NiTeSe (space group No. 156)
functional: PBEsol
electron-phonon resistivity at 300 K: 20.7 μΩ cm

SrGe3Si (space group No. 107)
functional: PBEsol
electron-phonon resistivity at 300 K: 27.6 μΩ cm

IrPd7 (space group Fm-3m)
functional: r2SCAN
electron-phonon resistivity at 300 K: 15.9 μΩ cm

TiNbGaC (space group P63mc)
functional: PBEsol
electron-phonon resistivity at 300 K: 20.9 μΩ cm

ZrTiSi (space group No. 129)
functional: r2SCAN
electron-phonon resistivity at 300 K: 39.2 μΩ cm

TiWN2 (space group No. 59)
functional: r2SCAN
remark: doubtful
electron-phonon resistivity at 300 K: 28.0 μΩ cm

Hf4CN3 (space group No. 164), in the Nb4CN3 lattice
functional: r2SCAN
electron-phonon resistivity at 300 K: 17.8 μΩ cm

Si4C3Ge (space group P-43m), +1.5% biaxial strain in the (001) plane
functional: r2SCAN
remark: doubtful
electron-phonon resistivity at 300 K: 49.1 μΩ cm

Ti4V2CN5 (space group No. 156)
functional: r2SCAN
electron-phonon resistivity at 300 K: 97.8 μΩ cm

NbW2CN2 (space group Cm)
functional: r2SCAN
electron-phonon resistivity at 300 K: 19.9 μΩ cm

fcc Cu
functional: PBEsol
electron-phonon resistivity at 300 K: 1.7 μΩ cm
experiment: resistivity 1.7 μΩ cm (fcc, 293 K)

Sc2AsSe (space group No. 166), in the Sc2AsS lattice
functional: r2SCAN
electron-phonon resistivity at 300 K: 15.2 μΩ cm

Mg3RhCu2 (space group P-3m1)
functional: PBEsol
electron-phonon resistivity at 300 K: 7.8 μΩ cm

Ta3Nb2CN4 (space group No. 156)
functional: r2SCAN
electron-phonon resistivity at 300 K: 25.2 μΩ cm

Au7Zn (space group No. 225)
functional: PBEsol
electron-phonon resistivity at 300 K: 7.5 μΩ cm

V2GaC (space group P63/mmc)
functional: PBEsol
electron-phonon resistivity at 300 K: 18.2 μΩ cm

CaScTaPt2 (space group I-4m2)
functional: PBEsol
electron-phonon resistivity at 300 K: 30.0 μΩ cm

Zr2CdC (space group No. 194)
functional: PBEsol
electron-phonon resistivity at 300 K: 39.0 μΩ cm

BaPt2Ni (space group No. 166), in the BaIr2Ni lattice
functional: PBEsol
electron-phonon resistivity at 300 K: 18.4 μΩ cm

RuRh3Al4 (space group P4/mmm)
functional: PBEsol
electron-phonon resistivity at 300 K: 4.7 μΩ cm

ZnPtSn (space group F-43m)
functional: r2SCAN
electron-phonon resistivity at 300 K: 8.2 μΩ cm

Ti2Zn2Sn (space group No. 65)
functional: r2SCAN
electron-phonon resistivity at 300 K: 50.6 μΩ cm

CuAl7 (space group No. 69), in the AgAl7 lattice
functional: PBEsol
electron-phonon resistivity at 300 K: 7.3 μΩ cm

Sc3ZrAs2 (space group P-4m2), on the lattice of Sc3ZrSb2
functional: r2SCAN
electron-phonon resistivity at 300 K: 89.0 μΩ cm

ScGeS (space group No. 129)
functional: r2SCAN
electron-phonon resistivity at 300 K: 22.5 μΩ cm

SrCuNiP2 (space group I-4m2)
functional: PBEsol
electron-phonon resistivity at 300 K: 17.7 μΩ cm

SnPtGe (space group No. 216)
functional: PBEsol
electron-phonon resistivity at 300 K: 18.9 μΩ cm

SrMgCu2 (space group No. 160), in the SrMgZn2 lattice
functional: PBEsol
electron-phonon resistivity at 300 K: 12.4 μΩ cm

NbIrCo2 (space group No. 123), (110) in-plane biaxial strain of -1.6%
functional: r2SCAN
electron-phonon resistivity at 300 K: 10.5 μΩ cm

TaNb2Au3 (space group No. 123), in the TaNb2Rh3 lattice
functional: PBEsol
electron-phonon resistivity at 300 K: 9.3 μΩ cm

SrCaAuGa (space group No. 160), in the SrCaRhGa lattice
functional: PBEsol
electron-phonon resistivity at 300 K: 52.2 μΩ cm

YZr2Au (space group No. 99)
functional: PBEsol
electron-phonon resistivity at 300 K: 98.5 μΩ cm